Simulation summary

| crystal | method | remark | bond cleavage energy at 0 K [eV] |
|---|---|---|---|
| cleavage of the TaCl4–OH bond in gas-phase TaCl4(OH) | r2SCAN-D4//ωB97X-D3(BJ) | not checked against measurements | 4.41 |